Calculated properties

RPBE on r2SCAN geometries run on zirconium(III) nitride (ZrN) [No. 225], Be diffusion via vacancies, substitutional on the N site, paired with a N vacancy, chemical potentials limited by the elemental phases or spontaneous vacancy formation, competing compounds neglected (remark: the same calculation in r2SCAN missed its lab check; diffusion in real samples may be far faster) finished: activation energy of diffusion with equilibrium vacancies (Zr-rich) = 3.03 eV, activation energy of diffusion with equilibrium vacancies (N-rich) = 5.00 eV
HSE06 run on B1 magnesium monoxide, pair made of Li replacing Mg and Al replacing Mg (Li_Mg–Al_Mg), charge-state-specific ground-state geometry (remark: the supercell may bias an open shell's anisotropy; not checked against measurements) finished: lowest principal value of the elastic dipole (positive if it expands the crystal) (charge +1, Fermi level at the valence band top) = -4.3 eV, middle principal value of the elastic dipole (positive if it expands the crystal) (charge +1, Fermi level at the valence band top) = -4.2 eV, highest principal value of the elastic dipole (positive if it expands the crystal) (charge +1, Fermi level at the valence band top) = -2.3 eV
ωB97M-V/C-PCM//B3LYP-D4 run on solution-phase reaction H₂O₂ + Al(OH)₂(NHAlF₂(H₂O))(H₂O) → AlF₂(OOH)(H₂O) + Al(OH)₂(NH₂)(H₂O) (H2O solvent), 1 mol dm⁻³ in pure water, undissociated forms, no explicit solvent (remark: checked against only a few measurements) finished: Gibbs energy of reaction at 25 °C = -4.2 kJ/mol
HISS run on interstitial H near the interface of SiO2 on Si(111), 2.0 Å into the amorphous SiO2 from interface 1, bonded to 1 O at charge +1, bonded to 1 Si at charge -1, Fermi level at the VBM of Si, against H2 molecules (remark: one site in one model; its rebonding leaves an atom further out short of a bond; the defect moves or rebonds away from this site; not checked against measurements) finished: formation energy (charge 0) = 1.20 eV
r2SCAN run on c-boron monoarsenide, Ca interstitial (Caᵢ), most stable configuration on the diffusion path (remark: not checked against measurements) finished: relaxation volume (charge +2, Fermi level at the valence band top) = 29.7 Å³, relaxation volume (charge +2, Fermi level at the conduction band bottom) = 27.4 Å³
RPBE run on Sb substituting for Si at the coincidence interface of Si-terminated NiSi2(111) with Ti-terminated TiN(111), one solute atom per 0.88 nm², matched at 7:12 surface cells, rotated by 10.9°, TiN strained by -2.8% and -2.8% (remark: not checked against measurements; an idealized interface, with no sites tried inside the TiN) finished: segregation energy from a substitutional site in bulk NiSi2 (negative if bound) (most stable site) = -0.80 eV
r2SCAN on r2SCAN+rVV10 geometries run on ZnO(101̄0) (wurtzite), hydroxylated, with 3.0 terminal OH/nm², 3.0 bridging OH/nm² and 3.0 H₂O/nm², adsorbed product of the step O-H* + SiH(NMe2)3 → O-SiH(NMe2)2* + HNMe2, 0.75 nm⁻² coverage (remark: the product may have lower forms) finished: shift of the vacuum level by the adsorbate (relative to the adsorbate-free surface) = -0.23 eV
r2SCAN run on amorphous indium gallium zinc oxide with an atomic ratio of In:Ga:Zn = 1:3:2, Ga atom (bonded to 4 O; 3.27 Å from the defect) at an O vacancy (charge +2; the missing O was bonded to 1 In, 2 Ga and 1 Zn; nearest metals In at 2.0 Å, Ga at 2.3 Å, Zn at 2.4 Å, Ga at 2.4 Å and In at 2.7 Å) (remark: such values missed their lab check; a learned potential made the glass; includes a lasting rearrangement of the glass) finished: quadrupole coupling C_Q of ⁷¹Ga = -9.9 MHz, field-gradient asymmetry η = 0.58
ωB97M-V/SMD//B3LYP-D4 run on Si-Br bond cleavage in Si(SiH₃)₃-Br (cluster model of halogen-etched Si) by aqueous OH⁻, microsolvated by 3 additional H2O, c(etchant) = 1 mol/L, direct path without an adduct (remark: this method missed its lab check; rough, as its top isn't a saddle) finished: gas-phase electronic part of the Gibbs energy barrier at 25 °C = -68.8 kJ/mol, continuum solvation part of the Gibbs energy barrier at 25 °C = 42.2 kJ/mol, zero-point part of the Gibbs energy barrier at 25 °C = 5.6 kJ/mol, thermal enthalpy part of the Gibbs energy barrier at 25 °C = 1.0 kJ/mol, entropic (-TΔS) part of the Gibbs energy barrier at 25 °C = 50.7 kJ/mol
r2SCAN run on a Si vacancy near the interface of SiO2 on 4H-SiC(1-100), 1.9 Å into the 4H-SiC from interface 1, at a site bonded to 4 C (remark: one site in one model; the defect moves or rebonds away from this site; its rebonding leaves an atom further out short of a bond; a broken-symmetry spin state; the same calculation in HSE06 missed its lab check) finished: effective correlation energy U (charge +1) = 0.71 eV, effective correlation energy U (charge 0) = 0.39 eV
harmonic transition-state theory on r2SCAN+rVV10//rev-vdW-DF2 run on reaction Mo(CH2CHCH2)Cp(CO)2* → Mo(CH2CHCH2)Cp(CO)* + CO* on Mo(321) precovered with 10.8 H per nm², A = 1.67 nm² (remark: the same calculation in rev-vdW-DF2 missed its lab check on clean surfaces' barriers; the saddle has no imaginary mode on a rigid slab; may be too fast, as any rise to the separated fragments isn't counted) finished: log10 of the reaction probability per collision from the gas (300 °C, if the layer doesn't block it) = 0.0
rev-vdW-DF2 run on amorphous SiO2 with 4.1 OH per nm², band of the bend of OH bonded to Si (mixed with the motion of the slab's own bonds; the lower in wavenumber of 2 such; one mode per cell) at the reacting site before the step O-H* + Si(nPr)Cl3 → O-Si(nPr)Cl2* + HCl, 1.5 nm² cell (remark: not checked against measurements; one small patch, and a learned potential made the glass; less sure, as it couples to atoms that were held) finished: infrared intensity (per cell, field normal to the surface) = 20 km/mol
rev-vdW-DF2 run on hydroxylated monoclinic HfO2(001), with 7.6 bridging OH per nm², ordered monolayer of the aminosilane C14H16F17NSi (O-H* + R-SiMe2(NMe2) → O-SiMe2R* + HNMe2, R = 1H,1H,2H,2H-perfluorodecyl), 2.53 molecules per nm², 2 per cell (remark: this kind of calculation missed its lab check; such changes were mostly too negative) finished: change in work function on coating (the step in the vacuum level, with no band bending) = 0.48 eV
HSE06 run on Al-on-Si substitution near the SiO₂/polar Al₀.₂₅Ga₀.₇₅N interfaces, depth 1.9 Å in a-SiO₂ from interface 2 with the N face (0001̄) of Al₀.₂₅Ga₀.₇₅N, site with 1 N and 3 O neighbours (remark: one site in one model; shallow levels aren't counted; includes a wider rearrangement of the stack) finished: stable charge with the Fermi level at the VBM of Al0.25Ga0.75N = 1 e, stable charge with the Fermi level at the CBM of Al0.25Ga0.75N = -1 e
HISS run on hexagonal La2O3 [P-3m1], N on O's site, net spin 0 μB at charge +1 and 1 μB at charge 0, in a metastable form at charge +1 (remark: one charge is never the lowest (negative U); a lower electronic state was found; the host also self-traps holes; such values missed their lab check) finished: vertical photoionization energy (hole release from charge +1) = 1.42 eV
rev-vdW-DF2 run on the reaction HCOOH* → COOH* + H* on Ir(211) precovered with 1.6 acac per nm², 1.82 nm² cell, acac: acetylacetonate (remark: this method missed its lab check on clean surfaces' barriers; the layer has a lower arrangement that the search missed; counts from the reactant's rearranged layer; the top may be too high, as its layer is in a higher form than the reactant's; the search may have missed a lower arrangement of the layer; the clean surface's cell may differ in width; the clean surface's value is doubtful) finished: energy of the transition state less that on the clean surface, both relative to the gas = 0.27 eV
r2SCAN run on amorphous Ga-Zn oxide (Ga:Zn = 1:2), H atom (neighbours Zn at 1.61 Å (which has 3 O), Zn at 1.62 Å (3 O); nearest O at 2.69 and 2.83 Å) at interstitial H (charge -1; as H on metal; nearest metals Zn at 1.6 Å, Zn at 1.6 Å, Ga at 3.0 Å, Zn at 3.5 Å and Zn at 3.6 Å) (remark: such values missed their lab check, which had only other elements; a learned potential made the glass; usually not the lowest form at this charge; includes a lasting rearrangement of the glass) finished: quadrupole coupling C_Q of ²H = 0.083 MHz, field-gradient asymmetry η = 0.33
HSE06+D3(BJ)//r2SCAN+rVV10 run on a 6-atom W cluster on hydroxylated α-Al2O3(0001), with 15.3 bridging OH per nm², lowest form found, unreacted with the surface (remark: the same calculation in r2SCAN+rVV10 missed its lab check; rests on an intact structure that is metastable against reacting with the surface) finished: binding energy per atom against free atoms (positive if bound) = 4.60 eV, energy to split into adsorbed clusters of 4 and 2 atoms = 6.32 eV
r2SCAN run on amorphous Ga-Zn-O with Ga:Zn = 5:1, O atom (bonded to 2 Ga and 1 Zn; 2.85 Å from the defect) at an O vacancy (charge +2; the missing O was bonded to 3 Ga; nearest metals Ga at 2.2 Å, Ga at 2.5 Å, Ga at 2.6 Å, Ga at 3.1 Å and Zn at 3.1 Å) (remark: not checked against measurements; a learned potential made the glass; without the cell's charged background, about 0.2 eV higher per unit of positive charge; with the core hole its sign may differ) finished: initial-state O 1s binding-energy shift (relative to its element's mean in the defect-free film) = 0.17 eV, initial-state O 1s binding-energy shift (relative to the same atom without the defect) = 0.36 eV
harmonic transition-state theory on r2SCAN+rVV10//rev-vdW-DF2 run on reaction cyclo[CH(CH₂CH₃)CH₂CH₂CH₂CH₂]* → cyclo[C(CH₂CH₃)CH₂CH₂CH₂CH₂]* + H* on Al-terminated NiAl(100) (remark: the same calculation in rev-vdW-DF2 missed its lab check on barriers; further bonds break past the saddle) finished: log10 of the forward rate constant in s⁻¹ (200 °C) = 1.4, log10 of the forward rate constant in s⁻¹ (300 °C) = 3.2, log10 of the forward rate constant in s⁻¹ (400 °C) = 4.6, log10 of the backward rate constant in s⁻¹ (300 °C, per site at unit coverages) = -0.7, log10 of the reaction probability per collision from the gas (300 °C) = -8.7
RPBE run on titanium disilicide (TiSi₂) [No. 70], C54 structure, axes b < a < c, in hydrostatic tension finished: hydrostatic tensile stress (at 0.8% mean linear strain) = 3.04 GPa, hydrostatic tensile stress (at 2% mean linear strain) = 6.97 GPa, hydrostatic tensile stress (at 4% mean linear strain) = 12.1 GPa, hydrostatic tensile stress (at 6% mean linear strain) = 15.8 GPa, hydrostatic tensile stress (at 8% mean linear strain) = 18.3 GPa
r2SCAN run on Ru segregant at the N-terminated Mo(110)/WC-type TaN(0001) coincidence interface, solute on the most compressed Mo site, one per 1.05 nm², 15:14 cell match, 0.4° rotation, TaN strain 1.4% and -0.7% (remark: not checked against measurements; an idealized interface, with no sites tried inside the TaN) finished: segregation energy from a substitutional site in bulk Mo (negative if bound) = 0.36 eV
ωB97M-V/C-PCM//B3LYP-D4 run on Si–N bond-breaking reaction of the SiCN model cluster Si(CH₃)(OH)₂-NHSiH₃ with HF and HCl in water, extra explicit H2O: 3, etchant: 1 mol/L, preassociated, mechanism: associative (remark: this method missed its lab check; ωB97M-V's Si-N barriers are far below those from measured etch rates) finished: Gibbs energy barrier at 25 °C (largest rise from the reactants or any minimum reached first) = 25.4 kJ/mol, log10 of the Eyring rate per bond in s⁻¹ (25 °C, 1 mol/L of preassociated etchant) = 8.3
LAK on r2SCAN geometries run on Ge (Fd-3m) with Be on 1.56% of the Ge sites (6.8×10²⁰ cm⁻³), periodic array of neutral dopants, at the undoped r2SCAN lattice, no spin-orbit coupling, conduction band edge taken at L (remark: the same calculation in HSE06 missed its lab check) finished: calculated change in the band gap on doping (between the host-like band edges) = -0.059 eV